According to DFT-LDA, a two-dimensional crystal of Pb$_2$SSe (strained +0.8% along both in-plane axes) (remark: doubtful) has an ionization energy of 4.6 eV. At the r2SCAN meta-GGA level, a two-dimensional crystal of PtSeTe shows an ionization energy of 5.6 eV. At the r2SCAN meta-GGA level, a two-dimensional crystal of ZrSe$_3$ shows an ionization energy of 5.7 eV. At the r2SCAN meta-GGA level, a sheet of PuI3 shows an ionization energy of 5.6 eV. According to r2SCAN meta-GGA, a two-dimensional crystal of InTe (at the lattice parameters of InSe) has an ionization energy of 5.1 eV. According to DFT-LDA, a two-dimensional crystal of WMoO$_6$ (strained +2% along both in-plane axes) (remark: doubtful) has an ionization energy of 9.1 eV. At the DFT-LDA level, a sheet of NbSe2Cl2 (+1% uniaxial strain in its plane, at right angles to a shortest lattice vector) shows an ionization energy of 5.5 eV. According to MS0, a two-dimensional crystal of Sn$_2$HfS$_6$ (at the lattice parameters of Sn$_2$PtS$_6$) has an ionization energy of 6.9 eV. According to HSE06 hybrid DFT, a sheet of Cs2O has an ionization energy of 2.4 eV. At the HSE06@PBE level, a two-dimensional crystal of AgAs$_2$BiSe$_6$ (remark: doubtful) shows an ionization energy of 6.2 eV. At the HSE06 hybrid DFT level, a two-dimensional crystal of HfZrTi$_2$Se$_8$ (uniaxial strain of +0.5% in the sheet plane, transverse to the shortest primitive vector) shows an ionization energy of 5.8 eV. According to DFT-LDA, a sheet of AlB3N2P2 (remark: doubtful) has an ionization energy of 5.6 eV.